At the r2SCAN level, the recoil ejection of S from the surface of monolayer of MoS2, then modified (added O: 5.7 per nm²) (kick along the outward normal to the S atom, which has 2 S-Mo and 1 S-S bonds to the surface and lies 4.55 Å below the highest atom, 1.40 nm² cell at 0 K) shows a mean length of its S-Mo bonds to the surface before the kick of 2.41 Å, a length of its S-S bond to the surface (before the kick) of 2.34 Å, a q(S) of the kicked atom (Bader partitioning, before recoil) of -0.37 e, an avg. Bader charge (bonded Mo neighbors, pre-kick) of 1.17 e and an avg. Bader charge (bonded S neighbors, pre-kick) of 0.18 e.